{"compound": "orthorhombic Al₅Rh", "space_group": "Pmma", "method": "r2SCAN", "optical reflectivity R at 450 nm [%]": 71, "optical reflectivity R at 550 nm [%]": 70, "optical reflectivity R at 633 nm [%]": 68, "optical reflectivity R at 650 nm [%]": 67}
{"compound": "Ca2RhCu", "space_group": "Amm2", "method": "r2SCAN", "optical reflectivity R at 450 nm [%]": 47, "optical reflectivity R at 550 nm [%]": 53, "optical reflectivity R at 633 nm [%]": 54, "optical reflectivity R at 650 nm [%]": 54}
{"compound": "tetragonal Pt₁₂HfMg₃", "space_group": "P4/mmm", "method": "r2SCAN", "optical reflectivity R at 450 nm [%]": 65, "optical reflectivity R at 550 nm [%]": 65, "optical reflectivity R at 633 nm [%]": 54, "optical reflectivity R at 650 nm [%]": 54}
{"compound": "tetragonal AuAgHf", "space_group": "I4mm", "method": "r2SCAN", "optical reflectivity R at 450 nm [%]": 51, "optical reflectivity R at 550 nm [%]": 51, "optical reflectivity R at 633 nm [%]": 47, "optical reflectivity R at 650 nm [%]": 46}
{"compound": "rhombohedral Al₄AuScGe₂", "space_group": "R3̄m", "method": "r2SCAN", "optical reflectivity R at 450 nm [%]": 49, "optical reflectivity R at 550 nm [%]": 54, "optical reflectivity R at 633 nm [%]": 50, "optical reflectivity R at 650 nm [%]": 49}
{"compound": "tetragonal CuTe", "space_group": "P4/nmm", "method": "r2SCAN+rVV10", "optical reflectivity R at 450 nm [%]": 13, "optical reflectivity R at 550 nm [%]": 64, "optical reflectivity R at 633 nm [%]": 71, "optical reflectivity R at 650 nm [%]": 70}
{"compound": "tetragonal Rh₄CaB₄", "space_group": "P4₂/n", "method": "r2SCAN", "optical reflectivity R at 450 nm [%]": 49, "optical reflectivity R at 550 nm [%]": 49, "optical reflectivity R at 633 nm [%]": 49, "optical reflectivity R at 650 nm [%]": 49}
{"compound": "tetragonal Ni₂BaAsP", "space_group": "I4mm", "method": "r2SCAN", "optical reflectivity R at 450 nm [%]": 31, "optical reflectivity R at 550 nm [%]": 32, "optical reflectivity R at 633 nm [%]": 38, "optical reflectivity R at 650 nm [%]": 39}
{"compound": "orthorhombic Al₄CoMg", "space_group": "Pmma", "method": "r2SCAN", "optical reflectivity R at 450 nm [%]": 63, "optical reflectivity R at 550 nm [%]": 61, "optical reflectivity R at 633 nm [%]": 60, "optical reflectivity R at 650 nm [%]": 60}
{"compound": "orthorhombic V₃SiC", "space_group": "Cmcm", "method": "r2SCAN", "optical reflectivity R at 450 nm [%]": 47, "optical reflectivity R at 550 nm [%]": 52, "optical reflectivity R at 633 nm [%]": 57, "optical reflectivity R at 650 nm [%]": 58}
{"compound": "tetragonal Al₄AgPd₃Ca₂", "space_group": "P4̄m2", "method": "r2SCAN", "optical reflectivity R at 450 nm [%]": 66, "optical reflectivity R at 550 nm [%]": 71, "optical reflectivity R at 633 nm [%]": 75, "optical reflectivity R at 650 nm [%]": 77}
{"compound": "tetragonal Zn₃Au₁₃", "space_group": "P4mm", "method": "r2SCAN", "optical reflectivity R at 450 nm [%]": 48, "optical reflectivity R at 550 nm [%]": 70, "optical reflectivity R at 633 nm [%]": 87, "optical reflectivity R at 650 nm [%]": 88}
{"compound": "orthorhombic BiLa₅Se₄", "space_group": "Immm", "method": "r2SCAN+rVV10", "optical reflectivity R at 450 nm [%]": 22, "optical reflectivity R at 550 nm [%]": 24, "optical reflectivity R at 633 nm [%]": 20, "optical reflectivity R at 650 nm [%]": 19}
{"compound": "MgCu2Zn", "space_group": "P4/mmm", "method": "r2SCAN", "optical reflectivity R at 450 nm [%]": 65, "optical reflectivity R at 550 nm [%]": 43, "optical reflectivity R at 633 nm [%]": 71, "optical reflectivity R at 650 nm [%]": 76}
{"compound": "Y2Ni4CuGe3", "space_group": "P-4m2", "method": "r2SCAN", "optical reflectivity R at 450 nm [%]": 40, "optical reflectivity R at 550 nm [%]": 56, "optical reflectivity R at 633 nm [%]": 57, "optical reflectivity R at 650 nm [%]": 57}
{"compound": "Hf3Co2Cu", "space_group": "Cmmm", "method": "r2SCAN", "optical reflectivity R at 450 nm [%]": 44, "optical reflectivity R at 550 nm [%]": 44, "optical reflectivity R at 633 nm [%]": 46, "optical reflectivity R at 650 nm [%]": 46}
{"compound": "Pd8Sn2S", "space_group": "Immm", "method": "r2SCAN", "optical reflectivity R at 450 nm [%]": 51, "optical reflectivity R at 550 nm [%]": 57, "optical reflectivity R at 633 nm [%]": 59, "optical reflectivity R at 650 nm [%]": 59}
{"compound": "orthorhombic SnNb₃H₂", "space_group": "Ama2", "method": "r2SCAN", "optical reflectivity R at 450 nm [%]": 57, "optical reflectivity R at 550 nm [%]": 58, "optical reflectivity R at 633 nm [%]": 57, "optical reflectivity R at 650 nm [%]": 57}
{"compound": "La3Ru2Ge7", "space_group": "Cmmm", "method": "r2SCAN", "optical reflectivity R at 450 nm [%]": 49, "optical reflectivity R at 550 nm [%]": 52, "optical reflectivity R at 633 nm [%]": 51, "optical reflectivity R at 650 nm [%]": 52}
{"compound": "tetragonal Rh₂VTa₅", "space_group": "P4̄m2", "method": "r2SCAN", "optical reflectivity R at 450 nm [%]": 66, "optical reflectivity R at 550 nm [%]": 67, "optical reflectivity R at 633 nm [%]": 65, "optical reflectivity R at 650 nm [%]": 65}
{"compound": "Hf6TiIn", "space_group": "P4/mmm", "method": "r2SCAN", "optical reflectivity R at 450 nm [%]": 52, "optical reflectivity R at 550 nm [%]": 58, "optical reflectivity R at 633 nm [%]": 59, "optical reflectivity R at 650 nm [%]": 61}
{"compound": "orthorhombic Al₃La", "space_group": "Cmcm", "method": "r2SCAN", "optical reflectivity R at 450 nm [%]": 59, "optical reflectivity R at 550 nm [%]": 60, "optical reflectivity R at 633 nm [%]": 60, "optical reflectivity R at 650 nm [%]": 60}
{"compound": "HfZrSi2", "space_group": "Pmn21", "method": "r2SCAN", "optical reflectivity R at 450 nm [%]": 43, "optical reflectivity R at 550 nm [%]": 48, "optical reflectivity R at 633 nm [%]": 53, "optical reflectivity R at 650 nm [%]": 53}
{"compound": "monoclinic Ni₂NbTe₂Se", "space_group": "P2₁/m", "method": "r2SCAN+rVV10", "optical reflectivity R at 450 nm [%]": 45, "optical reflectivity R at 550 nm [%]": 43, "optical reflectivity R at 633 nm [%]": 44, "optical reflectivity R at 650 nm [%]": 44}
{"compound": "cubic InRh₇", "space_group": "Fm3̄m", "method": "r2SCAN", "optical reflectivity R at 450 nm [%]": 69, "optical reflectivity R at 550 nm [%]": 77, "optical reflectivity R at 633 nm [%]": 82, "optical reflectivity R at 650 nm [%]": 82}
{"compound": "orthorhombic IrNiMo", "space_group": "Imm2", "method": "r2SCAN", "optical reflectivity R at 450 nm [%]": 63, "optical reflectivity R at 550 nm [%]": 62, "optical reflectivity R at 633 nm [%]": 64, "optical reflectivity R at 650 nm [%]": 65}
{"compound": "hexagonal BeNpP", "space_group": "P6₃/mmc", "method": "r2SCAN", "optical reflectivity R at 450 nm [%]": 37, "optical reflectivity R at 550 nm [%]": 48, "optical reflectivity R at 633 nm [%]": 52, "optical reflectivity R at 650 nm [%]": 52}
{"compound": "tetragonal Cd₄SrLi₈", "space_group": "I4/mmm", "method": "r2SCAN", "optical reflectivity R at 450 nm [%]": 70, "optical reflectivity R at 550 nm [%]": 77, "optical reflectivity R at 633 nm [%]": 80, "optical reflectivity R at 650 nm [%]": 80}
{"compound": "monoclinic Ag₆TeS₂", "space_group": "C2/m", "method": "r2SCAN+rVV10", "optical reflectivity R at 450 nm [%]": 30, "optical reflectivity R at 550 nm [%]": 33, "optical reflectivity R at 633 nm [%]": 36, "optical reflectivity R at 650 nm [%]": 37}
{"compound": "orthorhombic Sn₂GaIn₅", "space_group": "Pbam", "method": "r2SCAN", "optical reflectivity R at 450 nm [%]": 90, "optical reflectivity R at 550 nm [%]": 89, "optical reflectivity R at 633 nm [%]": 88, "optical reflectivity R at 650 nm [%]": 89}
{"compound": "tetragonal In₂Pd₉Zr", "space_group": "P4/mmm", "method": "r2SCAN", "optical reflectivity R at 450 nm [%]": 60, "optical reflectivity R at 550 nm [%]": 68, "optical reflectivity R at 633 nm [%]": 59, "optical reflectivity R at 650 nm [%]": 58}
{"compound": "monoclinic Sn₂Pd₈Se", "space_group": "C2/m", "method": "r2SCAN", "optical reflectivity R at 450 nm [%]": 48, "optical reflectivity R at 550 nm [%]": 57, "optical reflectivity R at 633 nm [%]": 60, "optical reflectivity R at 650 nm [%]": 60}